We ran HISS on Zn-on-Hf substitutional defect near the amorphous HfO2/amorphous InGa3Zn2O8 heterointerface (1.3 Å into the amorphous HfO2 from interface 2, at a site bonded to 6 O) (remark: one site in one model; a metastable level in HSE06; the same calculation in HSE06 missed its lab check) and found that its transition level above valence band of amorphous InGa3Zn2O8 (0/-1) is 1.63 eV.